Calculated properties

At the r²SCAN level, a (10-11)-oriented FeRu surface in P6_3/mmc shows a WF of 4.55 eV.

At the r²SCAN level, the (113) surface of CoNi6Ga in P4/mmm shows a WF of 4.72 eV.

According to r²SCAN, a (210)-oriented Sc2BiTe surface in Pbcm has a WF of 4.16 eV.

According to r²SCAN, a (301)-oriented Pd8Si surface in I4/mmm has a WF of 5.05 eV.

According to r²SCAN, a (110)-oriented FeBeSi surface in P4/nmm (treated as non-magnetic) has a WF of 4.77 eV.

At the r²SCAN level, a (221)-oriented MnFe3 surface in Pm-3m shows a WF of 4.37 eV.

According to r²SCAN, a (110)-oriented NiRhAl2 surface in P4/mmm (treated as non-magnetic) has a WF of 4.83 eV.

According to r²SCAN, the (221) surface of YMgCu4 in Cmmm has a WF of 3.62 eV.

According to r²SCAN, a (001)-oriented Ti4O5 surface in I4/m has a WF of 2.01 eV.

At the r²SCAN level, a (010)-oriented Zr3O surface in Imma shows a WF of 3.66 eV.

At the r²SCAN level, a (101)-oriented Hf2Ta2HgSi surface in F222 shows a WF of 4.10 eV.

According to r²SCAN, a (110)-oriented CrTiMoO6 surface in P4_2nm has a WF of 5.15 eV.